First-principles data

AuBe5-type Ni₅U, +3% biaxial strain in (001), no Poisson relaxation by DFT-PBEsol => strain energy per atom 30.16 meV/atom, average in-plane stress (σ_xx + σ_yy)/2 (tensile > 0) 12.10 GPa
CoPb intermetallic (C2/m) by OFR2 => theoretical band-gap energy 0.00 eV